First-principles data

Q: What does BEEF-vdW on rescaled rev-vdW-DF2 geometries give for Cu in place of one Sc atom in the top plane of the Sc-terminated ScSi(010) surface (axes c < a < b) (remark: the same calculation in rev-vdW-DF2 missed its lab check on pure metals; reference state: run without spin, though it may be magnetic)?
A: The ΔE_seg (this site minus the equivalent site at 4.8 Å depth) is -0.84 eV.

Q: What does PBEsol on r2SCAN geometries give for P solute atom at an Ru lattice site near the I1 SF on (0001) of elemental ruthenium [P6₃/mmc] (remark: not checked against measurements)?
A: The ΔE_seg (site adjacent to the fault plane, nearest position, negative = segregation favored) is -0.242 eV.

Task: estimate the HSE06 on r2SCAN geometries (VASP) result for N on Si's site at the coherent twin boundary on (111) in Si [Fd-3m] (charge +1) (remark: not checked against measurements).
Answer: ΔE_seg (site adjacent to the fault plane, nearest position, negative = segregation favored) 0.008 eV and E_seg at the most stable site near the fault, negative for binding -0.002 eV

Task: estimate the r2SCAN result for Co occupying the Ru site at the (110) glide plane, sheared to the top of the [001] slip barrier, in ruthenium monoaluminide [Pm3̄m] (remark: not checked against measurements; the reference site may not be converged; this method probably overstates the magnetism; the straight path's top, though a path that relaxes sideways is lower).
Answer: ΔE_seg (site adjacent to the fault plane, nearest position, negative = segregation favored) 0.202 eV and E_seg at the most stable site near the fault, negative for binding -0.029 eV

Q: What does r2SCAN give for interstitial N at the coherent twin boundary on (111) in Rh [Fm-3m] (remark: not checked against measurements)?
A: The segregation energy at the lowest-energy site in the fault (negative = bound) is 0.026 eV and the E_seg at the most stable site near the fault, negative for binding is 0.018 eV.

Task: estimate the PBEsol on r2SCAN geometries result for O on an interstitial site at the deformation-type I2 stacking fault on (0001) in titanium [P6₃/mmc] (remark: not checked against measurements; the reference site may not be converged).
Answer: segregation energy at the lowest-energy site in the fault (negative = bound) -0.102 eV

Task: estimate the r2SCAN result for interstitial Cu at the extrinsic stacking fault on (0001) in GaN [P63mc] (charge +1) (remark: not checked against measurements).
Answer: energy of segregation from the guest's lower-energy side of the polar fault to its preferred site within or next to the fault (negative when bound) -0.078 eV

Q: What does RPBE on r2SCAN geometries give for aluminum on the tungsten sublattice at the γus configuration for (110) slip by 1/2[11̄1] in wolfram [Im3̄m] (remark: not checked against measurements)?
A: The ΔE_seg (site adjacent to the fault plane, nearest position, negative = segregation favored) is -0.500 eV.

Q: What does r2SCAN (VASP) give for Al vacancy at the (111) antiphase boundary in scandium trialuminide [Pm3̄m] (rigid-body shift (1/2)[11̄0]) (remark: not checked against measurements)?
A: The ΔE_seg (site adjacent to the fault plane, nearest position, negative = segregation favored) is 0.277 eV and the E_seg at the most stable site near the fault, negative for binding is -0.313 eV.

Task: estimate the HSE06 on r2SCAN geometries result for Tl on Si's site at the antiphase boundary on (110) in SiC [F-43m] (after sliding sideways from the ideal structure, charge -1) (remark: not checked against measurements; the reference site may not be converged).
Answer: ΔE_seg (site adjacent to the fault plane, nearest position, negative = segregation favored) 0.027 eV and E_seg at the most stable site near the fault, negative for binding -0.308 eV

Q: What does HSE06 on r2SCAN geometries give for Tl substituting for B at the (111) coherent twin boundary in boron nitride [F4̄3m] (rotational twin, defect charge q = 0) (remark: not checked against measurements)?
A: The ΔE_seg (site adjacent to the fault plane, nearest position, negative = segregation favored) is -0.257 eV and the E_seg at the most stable site near the fault, negative for binding is -0.264 eV.

Q: What does PBEsol on r2SCAN geometries give for Mg substituting for Ta at the (112) coherent twin boundary in elemental tantalum [Im3̄m] (translated along the interface relative to the ideal geometry) (remark: not checked against measurements; the reference site may not be converged)?
A: The ΔE_seg (site adjacent to the fault plane, nearest position, negative = segregation favored) is -0.116 eV.